First-principles data

Formula & Space group & Case & Theory & Remark & Result & lab value \\
\hline
ordered CuIn$_{0.5}$Al$_{0.5}$Te$_{2}$ & I$\bar{4}$2m & - & r2SCAN meta-GGA & - & harmonic average of the effective mass of holes over crystal directions 0.230 m_0 & - \\
(100)-oriented YScTe surface & P4/nmm & t$_{film}$ = 12.6 Å & BLYP & - & work function φ 3.24 eV & - \\
alpha-Zn3P2 & P42/nmc & - & HSE06 hybrid DFT & - & theoretical widest band gap in the vicinity of the Fermi level 1.164 eV; theoretical energy of the lowest unoccupied state relative to the highest occupied state 1.164 eV & band gap 1.5 eV (tetragonal, direct) \\
Pd$_{9}$AgSn$_{2}$ & P4/mmm & Co on the Pd site (site 2 of 4), 1 out of 18 & optB88-vdW & - & N(E) within ~0.4 eV of E$_{F}$ 0.804 states/eV per atom; spin polarization around the Fermi energy -19.32 %; total spin magnetic moment of the cell 2.333 μ_B; maximum spin magnetic moment on a single atom 1.736 μ_B & - \\
Zr2SSe3 & Pmn21 & sheet, 4 layers & HSE06+D3 & - & theoretical bandgap 1.00 eV & - \\
(110)-oriented ordered Hg$_{0.5}$Zn$_{0.5}$Se surface & I$\bar{4}$2d & t$_{film}$ = 4.2 Å & HSE06 hybrid DFT & - & theoretical bandgap 2.52 eV & - \\
Zr5Te4 & I4/m & P substituting for Te, 1 in 12 & r2SCAN meta-GGA & - & N(E) within ~0.4 eV of E$_{F}$ 0.668 states/eV per atom & - \\
BaPbSr$_{2}$Hf$_{2}$S$_{8}$ & Amm2 & - & DFT (PBEsol) & doubtful & conduction-band effective mass 0.22 m_0 & - \\